DFT (r2SCAN) run on VOF3 (R-3) finished: density = 2.70 g cm⁻³, ΔE vs. competing phases = -32 meV atom⁻¹, E_coh per atom = 4.89 eV/atom [experimental value: VOF3 (phase not stated): density 2.459 g/cm³ (293 K, pycnometry)]
DFT (r2SCAN) run on BePt6Ir2Si3 (Cmmm) finished: density = 15.52 g cm⁻³, ΔE vs. competing phases = 1 meV atom⁻¹, E_coh per atom = 6.24 eV/atom, density of states at the Fermi level = 0.32 per eV per atom
r2SCAN+rVV10 run on KCsAs (R-3m) finished: density = 3.67 g cm⁻³, ΔE vs. competing phases = 26 meV atom⁻¹, E_coh per atom = 2.10 eV/atom
DFT (r2SCAN) run on NiK2H4 (I4/mmm) finished: density = 1.94 g cm⁻³, ΔE vs. competing phases = 20 meV atom⁻¹, E_coh per atom = 2.50 eV/atom
DFT (r2SCAN) run on BaMgAsH (P4/nmm) finished: density = 4.25 g cm⁻³, ΔE vs. competing phases = -31 meV atom⁻¹, E_coh per atom = 3.23 eV/atom
r2SCAN+U run on NiK3O4 (Fmm2) finished: density = 2.92 g cm⁻³, ΔE vs. competing phases = 172 meV atom⁻¹
r2SCAN+rVV10 run on Cd4SeS3 (I-42m) finished: density = 5.02 g cm⁻³, ΔE vs. competing phases = 5 meV atom⁻¹, E_coh per atom = 2.92 eV/atom
DFT (r2SCAN) run on GaBa3N3 (R-3c) finished: density = 5.44 g cm⁻³, E_coh per atom = 3.95 eV/atom